Simulation summary

Within r2SCAN on r2SCAN+rVV10 geometries, a surface Ir atom (bonded to 9 Ir, and to 2 C of the adsorbate; 0.1 Å above the adsorbate-free surface's top heavy atom) beside intact adsorbed RuCp2 on bare Ir(111) surface (θ = 0.98 nm⁻²) (remark: partly dissociated, with a bond stretched by over 18%; at best metastable, as a reacted form is lower) is found to have an atoms-in-molecules (AIM) charge on Ir in the ground state of 0.05 e and a final-state Bader charge of Ir, including the core-hole charge of -0.11 e.